| Formula | System | Method | Remark | Activation barrier (from the adsorbed state) [eV] | Transition-state energy (relative to the separated reactants) [eV] | Reverse barrier [eV] |
|---|---|---|---|---|---|---|
| otherwise H-covered Si(001)-2×1 with unrebonded SB steps | reaction AsH3(g) → AsH2* + H* (dissociative adsorption) at two neighbouring atoms of a step's edge (bare Si and bare Si), 4.73 nm² cell | rev-vdW-DF2//r2SCAN+rVV10 | r2SCAN+rVV10 missed its lab check on barriers; a spin crossing wasn't calculated | 0.06 | -0.64 | 1.92 |